DFT results

At the DFT (r2SCAN) level, AlIr2O12Sr6 (C2/m) (at T = 300 K) shows a lattice thermal conductivity along the a axis of 3.1 W m-1 K-1, a lattice contribution to the b-axis thermal conductivity of 4.2 W m-1 K-1 and a c-axis lattice thermal conductivity of 3.2 W m-1 K-1.